Calculated properties

* Pb2Si3C4Ge in P3m1: LDA N(E) within ~0.2 eV of E_F 0.155 states/eV per atom
* Ti2CN in R-3m, biaxial ε_∥ = +1.5%, (0001) plane: AM05 N(E) within ~0.2 eV of E_F 0.317 states/eV per atom, mean Fermi speed 6.076 10⁵ m/s
* Ba2TiVS6 in P-3m1: r2SCAN (remark: doubtful) N(E) within ~0.2 eV of E_F 0.219 states/eV per atom
* AuAg3In in R3m, biaxial ε_∥ = +1.5%, (0001) plane: WC N(E) within ~0.2 eV of E_F 0.321 states/eV per atom
* Ir2P in Fm-3m: PW91 N(E) within ~0.2 eV of E_F 0.293 states/eV per atom, mean Fermi speed 10.12 10⁵ m/s
* Si5C3Ge2 in R3m, biaxial ε_∥ = +1%, (0001) plane: GFN1-xTB (tight binding) N(E) within ~0.2 eV of E_F 0.170 states/eV per atom
* Pt5NiSi3 in Amm2: rSCAN N(E) within ~0.2 eV of E_F 0.203 states/eV per atom
* MgGd2Ge2 in P4/mbm: PBE N(E) within ~0.2 eV of E_F 0.338 states/eV per atom, spin polarisation near the Fermi level -4.31 %, max. atomic spin moment m_s 6.813 μB